First-principles data

Task: estimate the r²SCAN+rVV10 result for Bi2O2(TeO3) (Cm).
Answer: lowest optical phonon frequency at Γ -16 1/cm and maximum phonon frequency ω_max at Γ (with NAC) 769 1/cm

Task: estimate the r²SCAN+rVV10 result for Be2GeSe4 (I-4, no. 82).
Answer: formation enthalpy -0.63 eV/atom

Task: estimate the r²SCAN result for LiBeB2N3 (Cm, no. 8).
Answer: calculated min. direct gap 3.78 eV

Q: What does HSE give for scheelite-type ZrSiO4?
A: The calculated min. direct gap is 6.08 eV.